{"formula": "clean Si(111)-2×2 with adatoms", "case": "reaction GeH3C4H9(g) → GeH2C4H9* + H* (dissociative adsorption; GeH2C4H9 goes to the Si adatom and H to the Si rest atom) at an adatom and the nearest rest atom (bare Si and bare Si), 1.54 nm² cell", "xc": "rev-vdW-DF2//r2SCAN+rVV10", "remark": "not checked against measurements", "adsorption energy prior to reaction, negative for binding [eV]": -0.54, "product energy referenced to the separated reactants [eV]": -2.01}
{"formula": "Ge(111):H (1 H per top Ge)", "case": "etch step (*Ge)SiH(OH)2 + H2O(g) → *GeH + SiH(OH)3(g) (H2O breaking the last Si-Ge back bond), 1.25 nm² supercell", "xc": "RPBE//r2SCAN+rVV10", "remark": "not checked against measurements", "pre-reaction adsorption energy (negative = favorable) [eV]": -0.14, "relative energy of the separated products (separated reactants = 0) [eV]": -0.92, "reaction energy before product desorption (relative to isolated reactants) [eV]": -0.78, "E_des of the gaseous product [eV]": -0.14}